Computed values

With DFT-LDA, we obtain for Ag2Zn8Ga (space group C2/m) an average DOS within approximately ±0.4 eV of the Fermi level of 0.276 states/eV per atom.
Calculations on a sheet of Li2TeCl6 (space group P-31m) (1 layer) with rVV10 yield an effective mass of electrons of 1.01 m0.
Calculations on BCaCuN (space group P4/nmm, No. 129) with MVS yield an average DOS within approximately ±0.4 eV of the Fermi level of 0.247 states/eV per atom.
With AM05, we obtain for a neutral Au vacancy (next to 4 O) in AuO (space group C2/c) (32-atom cell, O-rich) (remark: doubtful: it includes the strain energy of another functional's geometry) an E_f of 1.72 eV.